Sn₂BO₃Cl (space group P321)
functional: LAK
m_e*: 1.00 m_e